* ZrTaC₂ (P4/mmm, no. 123), Oᵢ×, 32-atom cell, from the pure elements: MACE-MPA-0 (machine-learned potential) (remark: doubtful) defect formation energy 0.95 eV
* WReO₆ (P4/mmm, no. 123): DFT-PBE unit-cell parameter a 3.806 Å, c lattice constant 7.617 Å
* Hf₃C₂N (I4/mmm, no. 139), Vac_Hf× (next to 5 C and 1 N), 30-atom cell, from the pure elements: optB88-vdW (remark: doubtful: it includes the strain energy of another functional's geometry) defect formation energy 7.37 eV
* PdNiIn₃ (P3m1, no. 156): DFT-PBEsol unit-cell parameter a 4.433 Å, c lattice constant 5.419 Å, density ρ 9.173 g cm⁻³, average nearest-neighbor distance 2.677 Å, minimum nearest-neighbour distance 2.640 Å